DFT results

| Crystal | Space group | Method | Inverse range of the screening [Å⁻¹] |
|---|---|---|---|
| AgNbO$_3$ | C2/m | a fit to the RPA's screening (on r2SCAN's bands) | 1.28 |